{"formula": "Au2LaSr2", "sg": "No. 127", "xc": "r²SCAN", "D(E_F) [per eV per atom]": 0.89}
{"formula": "YbAu3Al7", "sg": "R-3c", "xc": "r²SCAN", "D(E_F) [per eV per atom]": 0.57}
{"formula": "InAu4CuMg2", "sg": "No. 166", "xc": "r²SCAN", "D(E_F) [per eV per atom]": 0.25}
{"formula": "Zn2MgCa5", "sg": "No. 140", "xc": "r²SCAN", "D(E_F) [per eV per atom]": 0.88}